Calculated properties

| crystal | symmetry | functional | formation energy per atom [eV/atom] |
|---|---|---|---|
| monoclinic Ca<sub>3</sub>La<sub>3</sub>Rh<sub>3</sub>Pd<sub>2</sub>Pt | C2 | PET-OMat-S (machine-learned potential) | -0.71 |
| orthorhombic Ti<sub>3</sub>Ru | Immm | BEEF-vdW | -0.40 |